Calculated properties

- PtPd$_2$As$_6$ (Pbca), without spin polarization: r2SCAN+rVV10 average volume per atom 18.0 Å³/atom
- Be$_4$PoTe$_3$ (P$\bar{4}$3m): r2SCAN+rVV10 average volume per atom 23.0 Å³/atom
- Pd$_{12}$W(100) surface (Im$\bar{3}$): r2SCAN meta-GGA surface formation energy 1.76 J/m²
- AcTe$_2$ (P2$_1$/c): r2SCAN+rVV10 magnetization M 0.00 μ_B/atom
- Cs3GeO2F3 (I4cm): HSE06 hybrid DFT calculated minimum direct band gap 5.52 eV, mass density 4.43 g/cc
- Co$_4$NiAgS$_8$ (F$\bar{4}$3m): r2SCAN meta-GGA magnetization M 0.00 μ_B/atom
- Nb$_6$Ba$_4$O$_{19}$ (I23): r2SCAN meta-GGA mass density 5.27 g/cc, energy relative to competing phases 52 meV atom⁻¹, cohesive energy of the solid 6.57 eV per atom
- Ti4Al3Si (I4/mmm): r2SCAN meta-GGA average formation energy E$_f$ for a vacancy set 1.80 eV
- CoSmGe$_2$(061) surface (Cmcm): r2SCAN meta-GGA surface formation energy 0.99 J/m²
- Cr$_2$Li$_2$O$_7$(001) surface (Pnma): HSE06, as a correction to r2SCAN+rVV10 (remark: about 0.4 eV less on a face of like energy) ionization energy (HSE06) 9.27 eV, EA (HSE06, most stable surface) 5.13 eV
- Y$_2$CaC (R$\bar{3}$m): r2SCAN meta-GGA bulk elastic modulus 41 GPa
- CsRhCuAs2 (I-4m2): r2SCAN meta-GGA average volume per atom 24.4 Å³/atom